First-principles data

| Formula | System | Method | Result |
|---|---|---|---|
| 4H-SiC | Sc–F defect pair (Sc_Si–Fᵢ), 4H polytype, charge +1, spin 1/2, on the quasi-cubic site of Si, about Cs symmetry, nucleus: C with 3 Si at 1.86 to 1.88 Å and 1 Sc at 2.17 Å, with the most spin | HSE06 | ¹³C isotropic hyperfine parameter a_iso 65.0 MHz; dipolar part of the ¹³C hyperfine interaction, (A∥ − A_iso)/2 55.9 MHz; Voronoi spin population of the atom 0.586 electrons; integrated s spin density inside the atomic PAW sphere 0.020 electrons; PAW-sphere p spin population of the atom 0.317 electrons |
| diamond (C) | Al–Mg defect pair (Al_C–Mg_C), charge +1, spin 1, about C3v symmetry, nucleus: C with 3 C at 1.49 to 1.51 Å and 1 Mg at 1.99 Å, with the most spin, mean of 3 alike | PBEsol on HSE06 geometries | ¹³C isotropic hyperfine parameter a_iso 36.9 MHz; dipolar part of the ¹³C hyperfine interaction, (A∥ − A_iso)/2 21.8 MHz; Voronoi spin population of the atom 0.376 electrons |